Calculated properties

ωB97M-V//PBE0-D3(BJ) gives gaseous ZrEt (remark: a ground state's spin is unsure) a spin multiplicity of the lowest-energy spin state of 2. ωB97M-V/SMD//B3LYP-D4 predicts that the fifth intermediate in the aqueous cleavage of the Si-N bond of Si(NH2)2(OH)-N(SiH3)2 (a cluster model of silicon nitride) by water (helped by H3PO4) (3 further explicit waters, etchant at 1 mol/L, associative path; at this point: adduct) has a WBI(Si–N_leaving) of 0.68, a central Si atomic charge (IAO) of 1.78 e and an IAO charge q(N) of the leaving atom of -1.34 e. r2SCAN gives Ti_Ta in a-Ta$_2$N (mean of the per-site values) (remark: not checked against measurements; a learned potential made the glass) an E$_{sub}$ with μ_Ti and μ_Ta set to the bulk elements of -0.99 eV. r2SCAN+rVV10 gives an m-Hf$_{0.5}$Zr$_{0.5}$O$_2$ (111) slab in vacuum (P21/c, 5 cation layers) (alternating Hf and Zr planes, 1×2 supercell, clean surfaces) (remark: not checked against measurements) an average bond length of 2-fold coordinated surface O of 2.00 Å, an average Bader charge of 2-fold coordinated surface O of -1.26 e, an average bond length of 3-fold coordinated surface O of 2.15 Å, an average Bader charge of 3-fold coordinated surface O of -1.33 e, an average bond length of 4-fold coordinated surface O of 2.21 Å and an average Bader charge of 4-fold coordinated surface O of -1.35 e. ωB97M-V//ωB97X-D3(BJ) predicts that the gas-phase dissociative electron attachment e⁻ + InH2(NMe2) → InH2⁻ + NMe2 (remark: not checked against measurements) has a thermochemical threshold E$_{th}$(0 K) of 1.34 eV. RPBE on rescaled rev-vdW-DF2 geometries predicts that substitutional P at the Ti site 0.8 Å below the Si/Ti-terminated TiSi(210) surface (axes b < c < a, P relaxes off the site) (remark: the same calculation in rev-vdW-DF2 missed its lab check on pure metals) has a formation energy of substitutional P at the Ti site relative to PH$_3$(g) − 3/2 H$_2$(g) and Ti(s) of 2.60 eV and a solute segregation energy (zero at the corresponding site 5.1 Å deep, negative where this site is more stable) of -0.99 eV. PBE0-D3(BJ)/SMD//B3LYP-D4 with no outer waters predicts that [Zn(H$_2$O)$_6$]²⁺ + SO$_4$²⁻ = [Zn(SO$_4$)(H$_2$O)$_5$] + H$_2$O (aqueous) (ligand, in any protonation state: sulfate) (remark: the same calculation in ωB97M-V/SMD missed its lab check; the method's mean absolute error on like measurements is 8.8 log units) has a lg K for complex formation at 25 °C of 10.2. LAK on r2SCAN geometries gives a Zn atom (neighbours O at 1.89, 1.94 and 1.97 Å; nearest metal Zn at 3.00 Å; 2.28 Å from the defect) at an O vacancy (charge +1; the missing O was bonded to 1 In and 3 Zn; nearest metals Zn at 2.0 Å, In at 2.0 Å, Zn at 2.3 Å, Zn at 2.4 Å and Zn at 3.6 Å) in a-InZnO (In:Zn = 1:5) (remark: a learned potential made the glass; this form is never the stable one in HSE06) a site-projected s spin magnetisation (PAW sphere) of 0.003 electrons, a p-electron spin moment of the atom within its PAW sphere of 0.009 electrons and a d-orbital spin population in the atom's PAW sphere of 0.008 electrons. binary-encounter-Bethe (BEB) theory on Hartree-Fock orbitals with an ωB97M-V threshold predicts that gaseous SH(OiPr) (name: hydrido(isopropoxo)sulfur) (remark: not checked against measurements) has a peak electron-impact total ionization cross section (TICS) of 12.9 Å² and an E(σ$_{max}$) for electron-impact ionization of 77 eV. r2SCAN gives an O atom (bonded to 4 Zn; 3.66 Å from the defect) at interstitial H (charge +1; as a hydroxyl; nearest metals Zn at 2.3 Å, Zn at 2.4 Å, Zn at 2.5 Å, Zn at 2.6 Å and In at 2.7 Å) in amorphous mixed oxide of indium, gallium and zinc in the atomic proportions 1:1:4 (remark: such values missed their lab check; a learned potential made the glass) an electric quadrupole coupling constant C_Q of the O-17 nucleus of 2.07 MHz and a quadrupole asymmetry parameter η of 0.38. r2SCAN+rVV10 predicts that the removal of one surface atom as W(g) on initially clean W(110) after adsorption of 10.6 H atoms per nm² (0.85 nm² supercell) (remark: not checked against measurements; an upper bound) has a removal energy of the most easily removed site found, with surface species providing any ligands of 9.87 eV. PBEsol predicts that rutile TiO$_2$ ((110) film strained 50% of the way to the lattice of RhO2, space group Cmm2, the ideal rutile cell's axes a ≤ b) (remark: the same calculation in r2SCAN+rVV10 missed its lab check; functionals disagree on how polar it is; the cell is polar, so this may be a frozen ferroelectric's response; r2SCAN+rVV10 missed a lab check of how strain shifts anatase's soft mode; undoped rutile TiO2 comes out much too soft) has a soft-mode frequency (E ∥ a) of 105 cm-1, a frequency of the soft mode polarized along b of 105 cm-1, a polar soft-mode frequency ω$_{SM}$ along c of 116 cm-1, a relative weight of the soft mode in the phonon part of the permittivity (E ∥ a) of 0.66, a ratio of the soft-mode dielectric strength to the ionic permittivity along b of 0.66 and a fraction of the c-axis ionic permittivity due to the soft mode of 0.27.